Calculated properties

Calculations on a Ge-site vacancy (VGe) in SrGeTeO6 [P312] with r²SCAN with HSE06 band edges yield an unpaired-electron count n_unp at a net charge of +2 of 0.00, an unpaired-electron count n_unp at a net charge of +1 of 1, an unpaired-electron count n_unp at a net charge of 0 of 0.00, an unpaired-electron count n_unp at a net charge of -1 of 1, an unpaired-electron count n_unp at a net charge of -2 of 0.00 and an unpaired-electron count n_unp at a net charge of -3 of 1.

With r²SCAN+rVV10, we obtain for the (0001) surface plane of Sn2BaSb2 [R-3m] (terminated by Sn over Sb) a surface formation energy of 0.35 J m⁻².

With r2SCAN, we obtain for a neutral O-site vacancy (VO) in Ga4CaBaO8 [Imm2] (4c position, (x, y, z) = (0.19, 0, 0.56), oxygen-rich environment) an energy of formation of 4.17 eV.

Calculations on the Se self-interstitial (Se_i) in orthorhombic Bi2Se3 with HSE06 (remark: further charges may be stable) yield an ε(4+/2+) − E_v of 0.27 eV, an E_c − ε(4+/2+) of 1.26 eV, an ε(2+/0) − E_v of 0.72 eV, an E_c − ε(2+/0) of 0.81 eV, an ε(0/2−) − E_v of 1.34 eV and an E_c − ε(0/2−) of 0.19 eV.

Calculations on a disordered solid solution of AgIn0.733Rh0.267O2 [R-3m] with r2SCAN yield a mixing energy of 5.1 meV/atom, a regular-solution interaction parameter of 0.104 eV per shared site, a ρ_calc of 7.36 g/cc and a relative volume deviation from Vegard's law of -0.1 %.

Calculations on Ba2NiRh [R3m] with r²SCAN+rVV10 yield an exfoliation energy normalised by in-plane area of 37.2 meV/Å^2, a layer exfoliation energy (ΔE_exf) of 146 meV/atom, a monolayer density of states at the Fermi level of 0.64 per eV per atom, a work function W of the 2D sheet of 2.80 eV and a monolayer total magnetic moment of 0.55 μB per formula unit.

With r²SCAN with HSE06 band edges, we obtain for a H interstitial defect (H_i) in Al2CaSiO6 [Cc] (growth conditions giving the lowest defect formation energy) a defect formation enthalpy with the Fermi energy at midgap of 1.13 eV.

Calculations on the (010) surface of MnFe3Al2 [Cmmm] (ending in FeAl over MnFe) with r2SCAN yield a workfunction of 4.57 eV.

Calculations on the (130) surface plane of BiCd2O6As [Cmc21] (terminated by CdO over O) with r2SCAN yield a surface formation energy of 0.55 J m⁻².

Calculations on the (105) surface plane of Sn2Ba3 [P43212] (terminated by BaSn over Ba2Sn, from the bulk band edges) with HSE06 yield an EA of 2.31 eV.

Calculations on a dilute Cu impurity in monoclinic Nb6C5 [C2/m] with r2SCAN (remark: it replaces C; with a chemical potential of -1.19 eV for the replaced atom) yield a solution energy E_sol (elemental solute reference) of 2.05 eV.

With r²SCAN+rVV10, we obtain for ZnMoO4 [C2/c] an exfoliation energy normalised by in-plane area of 26.3 meV/Å^2, a layer exfoliation energy (ΔE_exf) of 50 meV/atom, an exfoliation energy E_exf referenced to a more stable stacking sequence of 27.7 meV/Å^2 and a monolayer ionization potential of 7.97 eV.

With r²SCAN+rVV10, we obtain for the (21-30) surface plane of wurtzite CdTe (terminated by CdTe over CdTe, from the bulk band edges) an EA of 4.27 eV. Measurements on CdTe (zinc blende, F-43m) find an electron affinity of 4.28 eV (300 K).

With r²SCAN+rVV10, we obtain for the (105) surface plane of Al2InAg3Se6 [I-4] (terminated by Ag over Se and Ag, from the bulk band edges) an ionisation energy of 5.80 eV.

Calculations on Cl_i migration in Al2O3 (θ-phase, q=+1) with r2SCAN (remark: this method missed its lab check) yield an E_mig for diffusion along [0 1 0] of 0.24 eV.

Calculations on the (0001) surface of Ba3NiSb2O9 [P63/mmc] (ending in half a plane of Ni over BaO3, from the bulk band edges) with r²SCAN+U yield an ionisation energy of 5.47 eV.